Formula  Case  Functional  Remark  Result
β-Si3N4(0001) with 6.0 Cl and 6.0 NH per nm²  surface N atom (bonded to H and 2 Si; 1.9 Å below the surface's top heavy atom; one of 9 alike)  r2SCAN on r2SCAN+rVV10 geometries  -  Bader charge on N in the ground state -2.01 e; Q_Bader of N (final state, incl. core-hole charge) -1.59 e
dried amorphous SiO2, with strained, exposed Si and 1.4 free OH per nm²  N atom (bonded to 2 H and N) of intact adsorbed N2H4, coverage 0.69 per nm²  r2SCAN on r2SCAN+rVV10 geometries  one small patch, and a learned potential made the glass; the surface is metastable, as it has a lower form  Bader charge on N in the ground state -0.76 e; Q_Bader of N (final state, incl. core-hole charge) -0.84 e; Bader electrons gained by the adsorbate upon core-hole creation (overestimates the charge transfer) 0.14